DFT results

| compound | space group | system | functional | remark | result | measured |
|---|---|---|---|---|---|---|
| Pb2SSe | - | 2D sheet, in-plane εxx = εyy = +0.5% | revPBE | - | energy relative to the unstrained cell 0.457 meV/atom; mean in-plane stress, positive in tension 0.326 N/m | - |
| GeSe | - | 2D sheet, in-plane εxx = εyy = +1.5% | DFT-HSE06 | - | calculated band gap 1.67 eV | - |
| YTaO4 | P-4m2 | - | DFT-PBEsol | - | calculated band gap 2.32 eV | YTaO4 (phase not stated): optical gap 5.2 eV (luminescence excitation spectrum) |
| TiS2 | - | sheet, on the lattice of TiSe2 | DFT-r2SCAN | - | ionization energy 6.48 eV | - |
| GePb5Sn2 | No. 25 | - | DFT-PBEsol | - | formation energy 0.23 eV per atom | - |
| AlBiO6Pb2 | No. 123 | same cell size and shape as Pb2AlTaO6 | DFT (LDA) | - | mean distance to the nearest neighbour 2.041 Å; mean distance from the Bi site to its 6 nearest neighbours 1.988 Å | - |
| FeHf2NbO8 | No. 35 | - | DFT-PBEsol | - | volume 11.7 Å³ per atom | - |
| EuSn3 | No. 221 | - | DFT-PBEsol | not the ground state | spin polarisation near the Fermi level 26.85 %; largest spin moment on one atom 6.689 μB | - |